DFT results

amorphous In-Zn-O with In:Zn = 1:2, Zn atom (neighbours O at 1.93, 1.94 and 1.95 Å; H at 1.65 Å; nearest metal In at 2.91 Å; 1.65 Å from the defect) at an O vacancy holding two H (charge +2; as one H on metal and a hydroxyl; the missing O was bonded to 2 In and 1 Zn; nearest metals Zn at 1.9 Å, In at 2.0 Å, In at 2.0 Å, In at 3.2 Å and Zn at 3.9 Å) / HSE06 ΔSCF on r2SCAN geometries (remark: not checked against measurements; a learned potential made the glass; without the cell's charged background, about 0.2 eV higher per unit of positive charge) / Zn 2p core-level binding energy shift relative to the Zn average in the defect-free film 0.38 eV
amorphous In-Zn-O with In:Zn = 1:5, Zn atom (neighbours O at 1.83, 1.89 and 1.94 Å; nearest metal Zn at 2.65 Å; 2.32 Å from the defect) at an O vacancy (charge +2; the missing O was bonded to 2 In and 2 Zn; nearest metals Zn at 2.3 Å, Zn at 2.4 Å, In at 2.4 Å, In at 2.7 Å and Zn at 2.9 Å) / r2SCAN ΔSCF (remark: not checked against measurements; a learned potential made the glass; without the cell's charged background, about 0.2 eV higher per unit of positive charge) / Zn 2p core-level binding energy shift relative to the Zn average in the defect-free film 0.54 eV